compound & system & functional & remark & normal stress (at 9% strain) [GPa] & normal stress (at 12% strain) [GPa] & normal stress (at 15% strain) [GPa] & normal stress (at 15.75% strain) [GPa] \\
\hline
fcc Cu Σ5(310)[001] STGB (Co on a host site at the boundary) & GB coverage of one Co atom per 0.20 nm², uniaxial strain along the GB normal at 0 K with no lateral strain, 40-site bicrystal supercell, shortest dimension 3.6 Å, 12 Å between GBs, zero strain at the solute-free bicrystal length, positive in tension & RPBE & a rearranged structure's, as it has already given way in part & 10.4 & 12.6 & 13.2 & 13.4 \\